{"compound": "trigonal EuCd2As2", "space_group": "P-3m1", "method": "PBE", "remark": "doubtful", "density of electronic states g(E) within roughly 0.2 eV on either side of the Fermi level [states/eV per atom]": 0.283, "spin polarization P close to the Fermi level [%]": 85.02}
{"compound": "sederholmite (nickel selenide)", "method": "LDA", "density of electronic states g(E) within roughly 0.2 eV on either side of the Fermi level [states/eV per atom]": 0.651, "mean carrier speed at the Fermi energy [10⁵ m/s]": 4.267}
{"compound": "Sc2BC2", "system": "(110)-oriented film, roughly 9 Å in thickness, outermost Sc sites occupied by Ga", "method": "PBEsol", "density of electronic states g(E) within roughly 0.2 eV on either side of the Fermi level [states/eV per atom]": 0.342}
{"compound": "rock-salt ScN", "space_group": "Fm-3m", "method": "PBEsol", "density of electronic states g(E) within roughly 0.2 eV on either side of the Fermi level [states/eV per atom]": 0.031}
{"compound": "rhombohedral HfTaO4", "space_group": "R-3m", "system": "(11-20) slab, 7.1 Å slab", "method": "PW91", "density of electronic states g(E) within roughly 0.2 eV on either side of the Fermi level [states/eV per atom]": 0.407}
{"compound": "trigonal Sn3C2Ge", "space_group": "P3m1", "method": "r2SCAN", "density of electronic states g(E) within roughly 0.2 eV on either side of the Fermi level [states/eV per atom]": 0.244}
{"compound": "ScPdZnAl", "space_group": "F-43m", "system": "(110) surface, 4.5 Å film", "method": "PBE", "density of electronic states g(E) within roughly 0.2 eV on either side of the Fermi level [states/eV per atom]": 0.630}
{"compound": "CoAl2", "system": "(001) film, about 8 Å thick", "method": "PBEsol", "remark": "doubtful", "density of electronic states g(E) within roughly 0.2 eV on either side of the Fermi level [states/eV per atom]": 1.095}
{"compound": "zinc-blende iron mononitride", "system": "(110) slab, 7.4 Å slab", "method": "r2SCAN", "remark": "doubtful", "density of electronic states g(E) within roughly 0.2 eV on either side of the Fermi level [states/eV per atom]": 0.488}
{"compound": "tetragonal cupric oxide", "space_group": "P4_2/mmc", "system": "(101) slab, 10.2 Å slab", "method": "PBEsol", "density of electronic states g(E) within roughly 0.2 eV on either side of the Fermi level [states/eV per atom]": 0.619}
{"compound": "tetragonal Fe2RhCo", "space_group": "P4/mmm", "method": "PBEsol", "density of electronic states g(E) within roughly 0.2 eV on either side of the Fermi level [states/eV per atom]": 0.811, "mean carrier speed at the Fermi energy [10⁵ m/s]": 2.944, "spin polarization P close to the Fermi level [%]": -63.64, "modulus of rigidity (Hill average) [GPa]": 91.61, "isotropic Young's modulus in the Voigt–Reuss–Hill (VRH) scheme [GPa]": 241.8, "elastic stiffness c11 [GPa]": 300.3}
{"compound": "monoclinic Ni2GeSi", "space_group": "P2_1", "system": "(001) slab, 9.2 Å slab", "method": "PBE", "density of electronic states g(E) within roughly 0.2 eV on either side of the Fermi level [states/eV per atom]": 0.313}
{"compound": "Cr", "space_group": "Im-3m", "method": "r²SCAN+rVV10", "density of electronic states g(E) within roughly 0.2 eV on either side of the Fermi level [states/eV per atom]": 0.609, "mean carrier speed at the Fermi energy [10⁵ m/s]": 5.687}
{"compound": "orthorhombic NbPSe", "space_group": "Immm", "system": "(100) slab, 8.6 Å slab", "method": "PBEsol", "density of electronic states g(E) within roughly 0.2 eV on either side of the Fermi level [states/eV per atom]": 0.527}
{"compound": "orthorhombic TiNiGeV", "space_group": "Pmn2_1", "system": "(100) slab, 8.4 Å slab", "method": "PBEsol", "remark": "doubtful", "density of electronic states g(E) within roughly 0.2 eV on either side of the Fermi level [states/eV per atom]": 1.020, "spin polarization P close to the Fermi level [%]": 3.83, "largest local spin magnetic moment μ_spin [μB]": 1.147}
{"compound": "L12 TiCo3", "system": "(111) slab, 6.1 Å slab", "method": "PBEsol", "density of electronic states g(E) within roughly 0.2 eV on either side of the Fermi level [states/eV per atom]": 1.111, "spin polarization P close to the Fermi level [%]": -55.02, "largest local spin magnetic moment μ_spin [μB]": 1.265}